Calculated properties

| Crystal | Symmetry | Case | Functional | Remark | Result |
|---|---|---|---|---|---|
| Nb6O | C2/m, no. 12 | Vac_Nb^{0} defect (site 2 of 2), 28-atom supercell | DFT-PBEsol | - | electronic DOS in a window of about ±0.4 eV centered on the Fermi energy 0.772 states/eV per atom |
| Al2Se3 | P3m1, no. 156 | two-dimensional structure, thickness of 2 layers | rVV10 | doubtful: the smearing may have much effect on the result | electron affinity χ 6.48 eV |
| Y3CoAl3Sn2 | P-62m, no. 189 | - | DFT-PBEsol | without LO-TO splitting | highest Γ-point phonon frequency 340 cm^-1 |
| TiCuAl2 | R-3m, no. 166 | Ni_Cu defect (next to 6 Cu and 6 Ti), sublattice concentration 1/8 | DFT-HSE06 | doubtful: the average over energy may be far from the value at the Fermi level itself, and can even change the other way | electronic DOS in a window of about ±0.4 eV centered on the Fermi energy 0.562 states/eV per atom |
| thortveitite-type Y2Si2O7 | - | Ag_Y defect, with 25% silver | DD-RSH-CAM | - | calculated widest band gap in the vicinity of the Fermi level 3.667 eV; calculated occupied-unoccupied gap 3.559 eV; total magnetization of the cell 2 μ_B; largest on-site spin moment 0.979 μ_B |
| V2NiCu | P4/mmm | (110) surface, 5.3 Å film | DFT-PBEsol | - | vacuum work function 4.33 eV |
| (110)-oriented AgCu4 surface | I4/mmm, no. 139 | 3.8 Å thick film | EAM (force field) | - | surface formation energy 1.24 J m-2 |
| Heusler Co2MnGa | Fm-3m | Lu substituting for Mn, 1 in 8 | BEEF-vdW | - | electronic DOS in a window of about ±0.4 eV centered on the Fermi energy 0.720 states/eV per atom; spin polarization around the Fermi energy 46.43 %; total magnetization of the cell 28.82 μ_B; largest on-site spin moment 2.849 μ_B |
| RaI4 | P-1 | - | r2SCAN+D3(BJ)-ATM | - | calculated widest band gap in the vicinity of the Fermi level 1.794 eV; calculated occupied-unoccupied gap 1.794 eV |
| (110)-oriented SrY4Rh5 surface | P4/mmm, no. 123 | 4.8 Å thick film | DFT-HSE06 | doubtful: it includes the strain energy of another functional's geometry | surface formation energy 1.10 J m-2 |
| Al3N2As | P3m1, no. 156 | Li_i^{0} defect, 36-atom supercell | rev-vdW-DF2 | - | electronic DOS in a window of about ±0.4 eV centered on the Fermi energy 0.099 states/eV per atom |
| CoRh2S4 | Fd-3m, no. 227 | As_S defect, with 6.25% arsenic | DFT-r2SCAN | - | electronic DOS in a window of about ±0.4 eV centered on the Fermi energy 0.583 states/eV per atom |
| ZrRuI6 | P31m, no. 157 | Ti_Zr defect, sublattice concentration 1/6 | rVV10 | - | energy of substitution 0.86 eV |
| Sr3LaRuZnO8 | Amm2, no. 38 | - | DFT-HSE06 | - | heat of formation -2.43 eV atom⁻¹ |
| CaLa2Ag6 | P6/mmm, no. 191 | - | HISS | - | electronic DOS in a window of about ±0.4 eV centered on the Fermi energy 0.551 states/eV per atom |
| (010)-oriented Li4CuNCl2 surface | Immm, no. 71 | 14.7 Å thick film | DFT-PBEsol | doubtful: the gap is so narrow that the bands may be crossed or inverted | calculated E_g (direct) 0.614 eV |
| In7GaSe6S2 | P1 | - | r2SCAN+D3(BJ) | - | length of lattice vector a 3.949 Å; b 6.847 Å; cell length c 17.09 Å |
| ordered W0.5Mo0.5 | - | (111)-oriented film, ~7 Å thick, outermost W replaced by Nb | HISS | - | calculated VBM–CBM gap 0.00 eV |
| ScNi2P2 | I4/mmm, no. 139 | Vac_Ni^{0} defect, 25-atom supercell | DFT (LDA) | - | electronic DOS in a window of about ±0.4 eV centered on the Fermi energy 0.359 states/eV per atom |
| Sc4P3Te | P6_3/mmc, no. 194 | Se_P defect (site 1 of 2), sublattice concentration 1/18 | DFT-HSE06 | - | electronic DOS in a window of about ±0.4 eV centered on the Fermi energy 0.240 states/eV per atom |
| RuNiCu2Al4 | Amm2, no. 38 | Cd_Al defect (site 1 of 2), sublattice concentration 1/16 | BEEF-vdW | - | electronic DOS in a window of about ±0.4 eV centered on the Fermi energy 0.319 states/eV per atom |
| CaAuZn2 | Cmcm, no. 63 | - | HSEsol | - | calculated VBM–CBM gap 0.00 eV |
| ordered Cs0.5Li2.5Bi | P3m1, no. 156 | - | TASK | - | m_e* 0.24 m_e |
| TaWMo3 | Cm, no. 8 | - | EAM (force field) | - | lowest q = 0 optical phonon frequency ν_opt (minus sign if imaginary) 101.9 cm^-1 |
| MnSO4 | Cmcm | - | mBJ | - | net magnetic moment μ 0.83 μ_B/atom |
| (010)-oriented Sr2Ga2Ge surface | C2/m, no. 12 | 4.2 Å thick film | DFT-r2SCAN | - | electronic DOS in a window of about ±0.2 eV centered on the Fermi energy 0.725 states/eV per atom |
| MnCoPd2Ni8 | I4mm, no. 107 | - | DFT-r2SCAN | - | net magnetic moment μ 1.00 μ_B/atom |
| LiNi2P2 | I4/mmm, no. 139 | Al_Li defect, sublattice concentration 1/5 | DFT-PBEsol | - | electronic DOS in a window of about ±0.4 eV centered on the Fermi energy 0.468 states/eV per atom |
| W2MoSe2Te4 | P3m1 | neutral Mo vacancy, 36-atom cell, from the pure elements | DFT-r2SCAN | doubtful: it includes the strain energy of another functional's geometry | defect formation enthalpy ΔH_f 3.06 eV |
| Ru2PtNiAl4 | R-3m, no. 166 | - | DFT-HSE06 | - | calculated VBM–CBM gap 0.00 eV |
| Ga3Al2P3Sb2 | Cm | neutral P-on-Al antisite, 30-atom cell, from the pure elements | DFT (LDA) | doubtful: it includes the strain energy of another functional's geometry | defect formation enthalpy ΔH_f 2.59 eV |
| La2Ir3NiP4 | P-4m2, no. 115 | P_Ni^{0} defect, 40-atom supercell | DFT-r2SCAN | - | average outward relaxation of the first-neighbor shell around the defect 0.226 Å; greatest distance moved by any host atom 0.449 Å |